DFT results

formula	system	theory	shortest N-In bond length between adsorbate and surface [Å]	largest change in Si-N bond length on adsorption [Å]	largest change in C-N bond length on adsorption [Å]
SiMe3(NMe2) adsorbed on hydroxylated bixbyite In2O3(111), with 3.4 bridging OH per nm²	adsorbed as the whole molecule, 0.56 per square nanometre	r²SCAN+rVV10	2.71	0.066	0.028